Calculated properties

[r²SCAN] Mo3Ru (space group Pm-3n): volume = 15.2 Å³/atom
[r²SCAN] ordered In0.5Ga0.5S (space group Pmn2_1, #31): volume = 23.2 Å³/atom